First-principles data

tetragonal Ba₈P₄OH₂ (I4/mmm) | PBEsol | calculated min. direct gap 0.565 eV